First-principles data

DFT (PBEsol) run on Nb8Au [I4/mmm], (1 1 0) facet, slab thickness = 6.8 Å finished: surface energy γ = 2.76 J m⁻²
DFT-LDA run on Zr5Te4 [I4/m], (0 0 1) facet, slab thickness = 7.6 Å (remark: doubtful: it includes the strain energy of another functional's geometry) finished: surface energy γ = 1.47 J m⁻²
PET-OMat-S (machine-learned potential) run on α-Gd2S3, (0 0 1) facet, slab thickness = 15.1 Å finished: surface energy γ = 0.99 J m⁻²
r²SCAN+rVV10 run on Ti2Pt3Cu3 [R32], (10-10) surface, 6.1 Å film (remark: doubtful: it includes the strain energy of another functional's geometry) finished: surface energy γ = 2.27 J m⁻²
PET-OMat-S (machine-learned potential) run on AuAg5 [P-62m], (10-10) surface, 4.3 Å film finished: surface energy γ = 0.84 J m⁻²
optB88-vdW run on Ca2PtAu [P4/mmm], (1 1 0) facet, slab thickness = 12.4 Å (remark: doubtful: it includes the strain energy of another functional's geometry) finished: surface energy γ = 0.90 J m⁻²
SOGGA run on CuNiSbS3 [P212121], (0 0 1) facet, slab thickness = 12.1 Å (remark: doubtful: it includes the strain energy of another functional's geometry) finished: surface energy γ = 0.35 J m⁻²
HSE06 hybrid DFT run on GaP [P42/mnm], (1 0 0) facet, slab thickness = 13.3 Å finished: surface energy γ = 0.55 J m⁻²; vs lab value: GaP (F-43m): surface energy = 2.6 J/m² (single crystal, (100) face, indentation bend fracture)
HISS run on Ta6Mo5Co [Immm], (0 0 1) facet, slab thickness = 13.5 Å (remark: doubtful: it includes the strain energy of another functional's geometry) finished: surface energy γ = 3.36 J m⁻²
DFT (PBEsol) run on NbSe4 [P4/mcc], (100) surface, 5.9 Å film finished: surface energy γ = 0.18 J m⁻²
r2SCAN meta-GGA run on SrCu2In5 [C2/m], (0 0 1) facet, slab thickness = 8.1 Å finished: surface energy γ = 0.70 J m⁻²
PET-OMAD-S (machine-learned potential) run on Hf2Ge [I4/mcm], (101) surface, 6.1 Å film finished: surface energy γ = 2.03 J m⁻²
DFT-LDA run on InAl2NAs2 [P3m1], (11-20) facet, slab thickness = 7.7 Å (remark: doubtful: it includes the strain energy of another functional's geometry) finished: surface energy γ = 0.77 J m⁻²
DFT-LDA run on Sb4Se3Te3 [Immm], (0 1 0) facet, slab thickness = 9.1 Å (remark: doubtful: it includes the strain energy of another functional's geometry) finished: surface energy γ = 0.29 J m⁻²
HSE12 run on NbNi3 [R-3m], (0001) facet, slab thickness = 12.8 Å (remark: doubtful: it includes the strain energy of another functional's geometry) finished: surface energy γ = 2.35 J m⁻²
DFT (PBEsol) run on V3C [Pnma], (1 0 0) facet, slab thickness = 8.2 Å finished: surface energy γ = 3.68 J m⁻²
r²SCAN+D3(BJ) run on Ti5Zn2Al [I4/mmm], (1 0 0) facet, slab thickness = 9.9 Å (remark: doubtful: it includes the strain energy of another functional's geometry) finished: surface energy γ = 2.28 J m⁻²
SevenNet-0 (machine-learned potential) run on Hf4SnGe [P4/mcc], (1 0 1) facet, slab thickness = 6.3 Å finished: surface energy γ = 1.46 J m⁻²
DFT (PBEsol) run on Ti2Sn [I4/mmm], (0 0 1) facet, slab thickness = 18.0 Å finished: surface energy γ = 2.84 J m⁻²
r2SCAN meta-GGA run on AgInBi [Immm], (100) surface, 8.3 Å film finished: surface energy γ = 0.57 J m⁻²
DFT (PBEsol) run on Ag4SnSb [P4/mmm], (1 1 0) facet, slab thickness = 10.5 Å finished: surface energy γ = 0.47 J m⁻²
DFT-LDA run on Ba2SrAg [Pnma], (0 1 0) facet, slab thickness = 11.1 Å (remark: doubtful: it includes the strain energy of another functional's geometry) finished: surface energy γ = 0.41 J m⁻²
r²SCAN+D3(BJ)-ATM run on AlGeO3 [P-31m], (11-20) facet, slab thickness = 9.7 Å finished: surface energy γ = 1.74 J m⁻²
DFT (PBEsol) run on Ba2AuN [R3m], (11-20) facet, slab thickness = 7.9 Å finished: surface energy γ = 0.35 J m⁻²
HSEsol run on CaLa5 [P4/mmm], (1 1 0) facet, slab thickness = 7.7 Å (remark: doubtful: it includes the strain energy of another functional's geometry) finished: surface energy γ = 0.73 J m⁻²
HISS run on MgScRhPd [F-43m], (1 1 0) facet, slab thickness = 8.9 Å (remark: doubtful: it includes the strain energy of another functional's geometry) finished: surface energy γ = 1.48 J m⁻²
r2SCAN meta-GGA run on Rh3Sn [Pm-3m], (1 1 1) facet, slab thickness = 4.5 Å finished: surface energy γ = 1.50 J m⁻²
HISS run on wurtzite CdO, (11-20) facet, slab thickness = 14.5 Å (remark: doubtful: it includes the strain energy of another functional's geometry) finished: surface energy γ = 0.91 J m⁻²; vs lab value: CdO (Fm-3m): mean surface energy = 0.5 J/m² (rough surface enthalpy from heat of dissolution of powder, heat of solution calorimetry)
DFT-LDA run on Ba2SrMg [P4mm], (1 1 0) facet, slab thickness = 9.0 Å (remark: doubtful: it includes the strain energy of another functional's geometry) finished: surface energy γ = 0.57 J m⁻²
r²SCAN+D3(BJ)-ATM run on RbNa4I5 [C2/m], (010) surface, 4.6 Å film (remark: doubtful: it includes the strain energy of another functional's geometry) finished: surface energy γ = 0.23 J m⁻²
r2SCAN meta-GGA run on CrAl12 [Im-3], (0 0 1) facet, slab thickness = 11.2 Å (remark: doubtful: a missing or small moment may come from starting with too little spin, or none) finished: surface energy γ = 1.27 J m⁻²
DFT (PBEsol) run on Ba2HgO2Br2 [C2/m], (0 1 0) facet, slab thickness = 10.6 Å finished: surface energy γ = 0.47 J m⁻²